When amorphous Si64B28Mg8 oxynitride with 26% N is calculated with r2SCAN+rVV10 (remark: a learned potential made the glass), the density is 2.430 g/cc, the Young's modulus is 97.1 GPa, the mean cation coordination number is 3.74, the average bond length is 1.640 Å and the formation energy is -2.30 eV atom⁻¹. We ran r2SCAN+rVV10 on amorphous Ti54Bi46 oxide (remark: a learned potential made the glass) and found that its density is 6.445 g/cc, its Young's modulus is 78.4 GPa, its mean cation coordination number is 5.59, its average bond length is 2.127 Å and its formation energy is -2.50 eV atom⁻¹.